Within RPBE ΔSCF on r2SCAN+rVV10 geometries, a surface Ru atom (bonded to H and 9 Ru, and to Si of the adsorbate; 0.1 Å above the adsorbate-free surface's top heavy atom; one of 2 alike) beside reacted SiH2(NEt2)2 (split into C8H20N2Si (on Ru) and 2 × H (on Ru)) on adsorbate-free Ru (0001) facet (coverage = 0.63/nm2) (remark: its lab check passed, but had no case like this; other products may be lower) is found to have a Ru 3d5/2 core-level binding energy relative to E_F (calibrated against one experimental peak) of 279.62 eV and a Ru 3d5/2 binding energy shift relative to the substrate peak of -0.37 eV.

Within RPBE ΔSCF on r2SCAN+rVV10 geometries, a surface Ru atom (bonded to H, 6 Al and 4 Ru, and to C of the adsorbate; 0.1 Å above the adsorbate-free surface's top heavy atom; one of 2 alike) beside intact adsorbed NiCp2 on bare RuAl(110) (coverage 1.00 per nm²) (remark: its lab check passed, but had no case like this; partly dissociated, with a bond stretched by over 18%; its calibration, in a metal, may not carry over) is found to have a Ru 3d5/2 core-level binding energy relative to E_F (calibrated against one experimental peak) of 278.80 eV.